First-principles data

At the RPBE//rev-vdW-DF2 level, AlI3 adsorbed on Al-terminated Al3Ti(110) precovered with 10.0 Cl per nm² (1.4 nm² cell) (remark: the same calculation in rev-vdW-DF2 missed its lab check on clean surfaces; the surface itself rearranges; the layer has a lower arrangement that the search missed; may include a further rebuilding of the surface) shows an adsorption energy E_ads (negative = bound) of 0.21 eV. According to ωB97M-V/SMD//B3LYP-D4, the first intermediate formed when F⁻ cleaves the Si-Si bond of Si(SiH3)F2-SiH3 (a cluster model of silicon) in aqueous solution (1 further explicit water, etchant at 1 mol/L, associative path; at this point: adduct) has a WBI of the Si–Si bond to the leaving group of 0.91, an IAO partial charge of the central Si of 1.24 e and an intrinsic atomic orbital (IAO) charge of the departing silicon of 0.30 e. At the r2SCAN + SOC level, Lu2Ni2In (space group Cmmm, #65) (with the a axis shorter than b) (remark: not checked against measurements) shows an electron-phonon interaction constant lambda of 0.269, an a-axis transport EPC constant of 0.278, a b-axis transport EPC constant of 0.254, a transport EPC constant λ_tr (c axis) of 0.319 and an ω_log of 12.4 meV. At the spin-polarized r2SCAN+rVV10 on geometries relaxed without spin level, an MFM capacitor at V = 0 (film: Pca21 Hf0.5Zr0.5O2 (001), both electrodes: TiN (111) with Ti termination) (8 cation planes thick, ordered alloy, rock-salt TiN strained to fit the film, abrupt single-domain model, polarization counted from cubic fluorite, with Ru in place of the metal of the electrode's first plane at its top interface, polarized toward the top interface) (remark: the same calculation in HSE06 missed its lab check) shows an electron Schottky barrier height with polarization pointing away from the interface of 1.14 eV, a φ_Bn at the interface where P points from the film into the electrode of 2.68 eV, a hole Schottky barrier height with polarization pointing away from the interface of 3.53 eV and a Schottky barrier for holes Φ_Bp (P toward the contact) of 1.98 eV. According to LC-ωPBE-D3(BJ)/SMD//B3LYP-D4, Si(OSiH3)2(OH)-CH3 Si-C bond oxidation by H2O2/F⁻(aq), cluster model of low-k organosilicate glass (3 further explicit waters, etchant at 1 mol/L, its parts already together, multistep oxidation) (remark: this method missed its lab check) has an overall free-energy barrier ΔG‡ (25 °C, largest climb from the reactants or any earlier minimum) of 188.2 kJ mol⁻¹ and a log10 k (Eyring, per bond, k in s⁻¹, 25 °C, 1 M preassociated etchant) of -20.2. According to r2SCAN+rVV10, the reaction Si-O + NH3 → Si-NH2 + H-O of one molecule with one Si-O bond in amorphous Zn2SiO4 network (at one 1.63 Å bond picked for a low transition state, with the attacked Si bonded to 4 O, and the leaving O to 1 Si and 2 Zn at angles of 112° and 141° to the bond) (remark: this method missed its lab check on reaction energies; a learned potential made the glass; other bonds change too; the search is unsure in glasses with a metal; the attacked bond doesn't fully break; includes a lasting rearrangement of the glass) has a ΔG_r (T = 25 °C, p_i = 1 bar for every gas) of 0.81 eV, a ΔG_r (T = 400 °C, p_i = 1 bar for every gas) of 1.46 eV and a ΔG_r (T = 900 °C, p_i = 1 bar for every gas) of 2.29 eV. At the ωB97M-V//ωB97X-D3(BJ) level, the homogeneous gas reaction in which RhF6 and SiCl4 swap ligands to yield RhClF5 and SiCl3F shows an Eckart tunneling correction factor for the highest transition state at 100 °C of 1, an Eckart tunneling correction factor for the highest transition state at 200 °C of 1, an Eckart tunneling correction factor for the highest transition state at 300 °C of 1 and an Eckart tunneling correction factor for the highest transition state at 400 °C of 1. According to PBEsol on HSE06 geometries, In on Sn's site next to Nb on Sn's site in rutile SnO2 (space group P42/mnm) (charge +1, spin 1/2, about Cs symmetry, nucleus: Sn with 6 O at 2.06 to 2.08 Å, 3.7 Å from the atom with the most spin) (remark: the isotropic part lacks core polarization) has a Fermi contact term of the ¹¹⁹Sn hyperfine interaction of 27.7 MHz and an A_dip(¹¹⁹Sn) (A∥ = A_iso + 2A_dip) of -0.28 MHz. According to DD-RSH-CAM, In-site Zr in InAlP2 (space group P-4m2, #115) (remark: a lower state may be missing; this method missed its lab check on levels) has a ZPL for capture of a valence-band hole (initial charge state 0) of 1.55 eV, a d_FC (hole capture, initial charge state 0) of 0.17 eV, an average phonon energy for hole capture in charge state 0 of 42 meV, a lower limit of the Huang-Rhys parameter for hole capture at q = 0 of 4.0, a classical activation energy for non-radiative capture of a hole by the defect with charge 0 of 2.85 eV and an E_em (radiative h⁺ capture, initial charge 0) of 1.38 eV. At the r2SCAN level, an O atom (bonded to 3 In and 1 Ga; 3.22 Å from the defect) at an O vacancy (charge 0; the missing O was bonded to 1 In, 2 Ga and 1 Zn; nearest metals Ga at 1.8 Å, In at 1.8 Å, Zn at 2.5 Å, Ga at 2.5 Å and Ga at 3.5 Å) in amorphous In-Ga-Zn oxide (In:Ga:Zn = 3:2:1) (remark: not checked against measurements; a learned potential made the glass; with the core hole its sign may differ) shows an O 1s binding energy shift without final-state effects, relative to the O average in the defect-free film of 0.12 eV and an initial-state O 1s core-level binding energy shift relative to the same atom in the defect-free structure of -0.09 eV. At the transition-state theory on PBEsol level, Mn/Ti(0001) (single adatom) (remark: the same calculation in r2SCAN+rVV10 missed its lab check on barriers; a lower route may have been missed; the program warned about an electronic state; functionals disagree on its spin; only a scale, as the barrier is under 3 kT) shows a single-path hopping rate in the most favourable direction at 400 °C of 5.1e+11 s⁻¹. According to HSE06-D3(BJ)//r2SCAN+rVV10 with a ωB97M-V cluster correction, the etch step Cl(g) → Cl (on its neighbour Si), with none of the surface's bonds parted (the first reaction of Cl• near the Si-Si back bond of (*Ge)(*GeCl)(*Si)SiCl) on Si0.5Ge0.5(100) (2×1) reconstruction with one Cl on each atom of the dimers (1.22 nm² cell) (remark: not checked against measurements; one random arrangement of the alloy; without the halogen atom's spin-orbit coupling) has an adsorption energy E_ads prior to reaction, with negative values for exothermic adsorption of -0.20 eV.